DFT results

L10 TiAl(101) / 7 atomic planes of Ta-terminated rock-salt TaN(111) / L10 TiAl(101) junction, layers given from bottom to top, coincidence supercell of 8:13:8 surface cells, strain ≤ 1.2%, close-packed directions rotated by 14° then 14° from one crystal to the next, both leads in the same orientation by PBEsol (remark: the same calculation in r2SCAN missed its lab check; an idealized interface) -> W$_{ad}$ between TaN and the overlying TiAl 4.50 J/m²
face-centred cubic Cu(111) contact with a 3-atomic-layer rocksalt-structure TaN(111) interlayer, Ta-terminated, stack listed bottom to top, 13:9:13 surface unit cells, maximum strain 1.5%, twist between close-packed rows of successive crystals 14° then 14°, leads twinned by RPBE (remark: the same calculation in r2SCAN missed its lab check; an idealized interface) -> work of adhesion between the TaN and the upper Cu 3.21 J/m²
coincidence interface of Si-terminated NiSi2(111) with Ta-terminated WC-type TaN(0001), 7:12 surface unit cells, twist angle 10.9°, in-plane strain in TaN of -1% and -1% by r2SCAN+rVV10 (remark: the same calculation in r2SCAN missed its lab check; an idealized interface) -> thermodynamic work of adhesion 4.09 J/m², work of separation for cleavage at the interface, each surface retaining its interfacial atoms 4.09 J/m²
coincidence interface of Mo(110) with TiN(001), 12:10 surface unit cells, twist angle 26.2°, in-plane strain in TiN of -1.9% and -4.1% by RPBE (remark: the same calculation in r2SCAN missed its lab check; an idealized interface; the partner is strained, as a thick film wouldn't be) -> thermodynamic work of adhesion 1.59 J/m², work of separation for cleavage at the interface, each surface retaining its interfacial atoms 2.26 J/m²